Computed values

MACE-MPA-0 (machine-learned potential) predicts that FePtO3 (R-3) (remark: not the ground state; without LO-TO splitting) has a highest zone-center phonon frequency of 584 cm-1.